HSE06 on r²SCAN geometries run on amorphous InGaZnO4, O atom (bonded to 1 Ga and 3 Zn; 2.98 Å from the defect) at an O vacancy holding two H (charge 0; as two H on metals; the missing O was bonded to 3 In and 1 Zn; nearest metals Zn at 1.9 Å, In at 2.2 Å, In at 2.2 Å, In at 2.3 Å and Zn at 3.0 Å) (remark: such values missed their lab check; a learned potential made the glass; the sign means little, as η is near 1) finished: oxygen-17 quadrupolar coupling C_Q = -2.09 MHz